K2NaN9 [C2/m] was studied in AM05, where its formation energy equals -0.26 eV per atom.
Within r2SCAN meta-GGA, tetragonal YLuV2O8 (yttrium lutetium vanadium oxide) [I-4m2] is found to have a formation energy of -3.28 eV per atom.
Within SOGGA, monoclinic Mg2CdHgTe4 (magnesium cadmium mercury telluride) [Pm] is found to have a formation energy of -0.44 eV per atom.
TaNb3Ru6 [Amm2] was studied in DFT (PBEsol), where its formation energy equals -0.13 eV per atom.
Within DFT (PBEsol), rhombohedral In3Al2As5 (indium aluminum arsenide) [R3m] is found to have a formation energy of -0.27 eV per atom.
Within DFT-LDA, tetragonal MgNb2Ni3 intermetallic [P4/mmm] (remark: doubtful: it includes the strain energy of another functional's geometry) is found to have a formation energy of -0.16 eV per atom.
monoclinic LaAuS2 (lanthanum gold sulfide) [P21/m] was studied in DFT (PBEsol), where its formation energy equals -1.31 eV per atom.
Within AM05, rhombohedral Zn2Al3InO8 (zinc aluminum indium oxide) [R-3m] (remark: doubtful: it includes the strain energy of another functional's geometry) is found to have a formation energy of -2.25 eV per atom.